Simulation summary

Crystal; Symmetry; System; Method; Remark; Result
geminal-silanol-terminated α-quartz SiO₂(0001) (9.7 OH nm⁻²); -; etch step (*O)2SiF2 + CF2(g) → (*O)SiF2-CF2-*O (CF2 inserting into the Si-O back bond), lateral cell size: 1.44 nm²; transition-state theory on HSE06-D3(BJ)//r2SCAN+rVV10 with a CCSD(T) cluster correction; "r2SCAN+rVV10 missed its lab check on barriers; a higher saddle may lie on the way"; "log10 of the rate of crossing the barrier in s⁻¹ (from the gas at 1 Torr, per free site, 25 °C) -20.8; log10 of the rate of crossing the barrier in s⁻¹ (from the gas at 1 Torr, per free site, 250 °C) -11.8; log10 of the rate of crossing the barrier in s⁻¹ (from the gas at 1 Torr, per free site, 600 °C) -6.9; log10 of the rate constant of crossing the barrier in s⁻¹ (from the adsorbed state, 25 °C) -16.6; log10 of the rate constant of crossing the barrier in s⁻¹ (from the adsorbed state, 250 °C) -4.9; log10 of the rate constant of crossing the barrier in s⁻¹ (from the adsorbed state, 600 °C) 1.3"
wurtzite GaN with Mg on 8.33% of the cation sites and Si on 8.33% of the cation sites; -; stress-free, one quasi-random Ga40Mg4Si4N48 cell; r2SCAN+rVV10; this method missed its lab check; "optical permittivity perpendicular to c 5.21; optical permittivity along c 5.37"
adatom of Au on free-standing monolayer WS2 (2H) under 2% biaxial compression; -; -; dielectric-dependent range-separated hybrid r2SCAN; such values missed their lab check; "transition level above valence band (+1/0) 0.63 eV; transition level below conduction band (+1/0) 2.49 eV; transition level relative to the vacuum level (+1/0) -5.73 eV; transition level above valence band (0/-1) 2.48 eV; transition level below conduction band (0/-1) 0.65 eV; transition level relative to the vacuum level (0/-1) -3.88 eV"
reaction W((CH3)3CN)2(N(CH3)2)* → W((CH3)3CN)(N(CH3)2)* + (CH3)3CN* on W(110); -; -; r2SCAN+rVV10//rev-vdW-DF2; the same calculation in rev-vdW-DF2 missed its lab check; activation barrier from the adsorbed reactant 1.01 eV
Si; Fd3̄m; lattice Si atom given an initial recoil energy, single 35.7 eV recoil along [-1 -0.52 -0.09] in a 144-atom cell at 0 K, 4-fold Si coordination, launched 43° from the vector to a bonded neighbour, initial line of flight passing 1.2 Å from the Si atom 3.7 Å ahead; r2SCAN molecular dynamics; -; "distance of the struck atom from its site (at 3.62 fs) 0.56 Å; distance of the struck atom from its site (at 5.11 fs) 0.78 Å; distance of the struck atom from its site (at 7.42 fs) 1.12 Å; distance of the struck atom from its site (at 11.48 fs) 1.67 Å; distance of the struck atom from its site (at 16.51 fs) 2.34 Å; distance of the struck atom from its site (at 24.59 fs) 3.18 Å"
the gas-phase dissociative ionization e⁻ + SeHF → SeF + H⁺ + 2 e⁻; -; -; ωB97M-V//ωB97X-D3(BJ); not checked against measurements; thermochemical threshold energy at 0 K 16.47 eV
formation of IrH(CH₃O)(acac) from Ir(acac) and CH₃OH via gas-phase oxidative addition; -; acac: acetylacetonate; PBE0-D3(BJ)//ωB97X-D3(BJ); the same calculation in ωB97M-V missed its lab check on transition metals' reaction enthalpies; reaction enthalpy at 298 K -184.1 kJ/mol
amorphous In-Ga-Zn oxide (In:Ga:Zn = 1:3:2); -; "O atom (bonded to 1 In and 2 Ga; 3.88 Å from the defect) at an O vacancy (charge +2; the missing O was bonded to 1 In, 1 Ga and 1 Zn; nearest metals Zn at 1.7 Å, Ga at 2.0 Å, In at 2.3 Å, Ga at 2.6 Å and Ga at 2.8 Å)"; LAK on r2SCAN geometries; "such values missed their lab check; a learned potential made the glass"; quadrupole coupling C_Q of ¹⁷O 4.71 MHz